First-principles data

formula  symmetry  system  theory  remark  result
AlB3P2Sb2  Pmm2, orthorhombic  -  PBEsol+D3(BJ)  -  electronic DOS in a window of about ±0.2 eV centered on the Fermi energy 0.196 states/eV per atom
Ca2GeHg3  R-3m, rhombohedral  -  PBE+D3(BJ)  doubtful: the k-mesh, or the interpolation on it, may be too coarse  electronic DOS in a window of about ±0.2 eV centered on the Fermi energy 0.468 states/eV per atom
MoPt2-type Ni2V  -  -  LDA (VWN)  -  electronic DOS in a window of about ±0.2 eV centered on the Fermi energy 0.899 states/eV per atom; mean Fermi velocity ⟨v_F⟩ 3.351 10⁵ m/s
FeO6Sr2Ti  P4/mmm, tetragonal  same cell size and shape as Sr2RuFeO6  rVV10  -  electronic DOS in a window of about ±0.2 eV centered on the Fermi energy 0.210 states/eV per atom; spin polarisation in the vicinity of the Fermi level -55.37 %; maximum spin magnetic moment on a single atom 2.713 μ_B